First-principles data

r2SCAN+rVV10 gives platinum palladium telluride (PtPdTe4) in P21/c a V/N of 24.2 Å³/atom.
r²SCAN predicts that lead zinc selenide (Pb3ZnSe4) in Amm2 has a hole eff. mass (directional harmonic avg.) of 0.309 m₀.
HSE06+D3(BJ) gives W3MoS3Se5 in P3m1 (at 3 GPa) a V/N of 17.4 Å³/atom.
LDA gives Au2GeSiS4 in Fmm2 (remark: doubtful: it includes the strain energy of another functional's geometry) an enthalpy of formation of -0.24 eV atom⁻¹.
HSE gives the Hf-Pd-Au compound Hf2PdAu3 in P4mm a computed energy band gap of 0.00 eV.
PET-OMat-S (machine-learned potential) predicts that ZnMg4S2Se3 in Imm2 (remark: without LO-TO splitting) has a highest Γ-point phonon frequency of 355 cm^-1.
vdW-DF2 gives GaAlB2P4 in Amm2 a computed smallest valence-to-conduction band gap at the same k-point of 1.141 eV.
LDA predicts that iron (Fe) in Fm-3m (at a pressure of 2.5 GPa) (remark: doubtful) has a bulk elastic modulus of 355 GPa. In the lab, Fe (cubic) at ambient pressure shows a bulk modulus of 166.93 GPa (298 K).
rVV10 predicts that SnPtSeS2 in C2/m has a hole eff. mass (directional harmonic avg.) of 1.010 m₀, an isotropic shear modulus μ (Hill approximation) of 11.41 GPa, an isotropic Young's modulus in the Voigt–Reuss–Hill (VRH) scheme of 30.53 GPa and a Voigt-Reuss-Hill Poisson ratio ν_VRH of 0.338.
GGA-PBEsol predicts that GdAlO3 in R-3c has a magnetization M of 1.40 μ_B/atom.
PET-MAD-S 1.6 (machine-learned potential) predicts that the Ca-Zn-Ga compound CaZn2Ga4 in I4/mmm has an enthalpy of formation of -0.21 eV atom⁻¹.
SevenNet-l3i5 (machine-learned potential) gives lutetium lanthanum nitride (LuLaN2) in R-3m a second-order elastic constant C44 of 67.38 GPa, a Voigt-Reuss-Hill Poisson ratio ν_VRH of 0.273, a polycrystalline longitudinal sound velocity of 5.216 km/s, a vt (polycrystal) of 2.913 km/s and a Debye temperature from elastic constants of 383.9 K.
GGA-PBEsol predicts that GeSn2C3 in P3m1 has a bulk elastic modulus of 147 GPa.
r2SCAN+D3(BJ) gives ZrTe2Se in P21/m a V/N of 27.5 Å³/atom.
HSE gives the Ni-Au compound NiAu3 in I4/mmm a computed energy band gap of 0.00 eV.
r²SCAN gives ordered Hf0.75Zr0.25Pd2 in Immm a V/N of 16.9 Å³/atom.
SevenNet-l3i5+D3(BJ) (machine-learned potential) gives sodium aluminum gallium telluride (Na2AlGaTe4) in I-42m a bulk elastic modulus of 28 GPa.
HSE predicts that C4Nb7Mo in P3m1 has an enthalpy of formation of -0.60 eV atom⁻¹.
GGA-PBEsol gives Te2SeSO8 in Cm (remark: doubtful: the cell and its end members may not have kept one structure) a mixing energy relative to TeSO4 and TeSeO4 in the Ima2 structure of -1.038 meV per atom.
PET-OMAD-S (machine-learned potential) predicts that Sr2CN2I2 in C2/m has an average lattice thermal conductivity at room temperature of 1.519 W m-1 K-1 and a Tr(κL)/3 at room temperature with zero isotopic mass variance of 1.520 W m-1 K-1.
HSE predicts that TiAg4Te3S in Cm has an average distance from Te to its 5 nearest neighbors of 2.782 Å and an average distance from S to its 5 nearest neighbors of 2.523 Å.
TPSSh gives sulfur dioxide (SO2) in P212121 (+4.5% [001]/[010] shear strain) a computed energy band gap of 3.97 eV.
GGA-PBEsol gives GeSn10C in P3m1 an enthalpy of formation of 0.32 eV atom⁻¹.
r²SCAN predicts that SrAu2ZnSn in I-4m2 has a DOS near EF (about ±0.2 eV) of 0.464 states/eV per atom, an unscreened plasma energy averaged over polarisation directions of 5.449 eV, a ħω_p,ab of 5.786 eV, a Drude ħω_p (c-axis component) of 4.704 eV, a product of resistivity and electron mean free path, averaged over directions of 13.55 10⁻¹⁶ Ω m² and a basal-plane ρλ of 11.55 10⁻¹⁶ Ω m².